Simulation summary

| Crystal | Space group | Case | Theory | Result |
|---|---|---|---|---|
| sinoite (Si₂N₂O) | - | - | rev-vdW-DF2 | theoretical maximum gap around the Fermi energy 4.884 eV; theoretical HOMO-LUMO gap 4.884 eV |
| 6H-CdI₂ | P3m1 | sheet, 4 monolayers | HSE06 | ionization potential 6.91 eV |